DFT results

Within a study of an altermagnet's splitting in HSE06 (with r2SCAN+U's k-mesh correction), perovskite NaMnF3 is found to have a mean altermagnetic splitting in HSE06 of 0.002 eV.
PbNiO3 in R3c was studied in a study of an altermagnet's splitting in HSE06 (with r2SCAN+U's k-mesh correction) (remark: from a coarse k-mesh), where its mean altermagnetic splitting in HSE06 equals 0.030 eV.
Fe2GeSe4 in Pmn21, #31 was studied in a study of an altermagnet's splitting in HSE06 (with r2SCAN's k-mesh correction) (remark: from a coarse k-mesh), where its mean altermagnetic splitting in HSE06 equals 0.024 eV.
K3MoF6 in Fm-3m, #225 was studied in a test of r2SCAN's magnetic order (no splitting calculated), where its mean altermagnetic splitting in HSE06 equals 0.000 eV.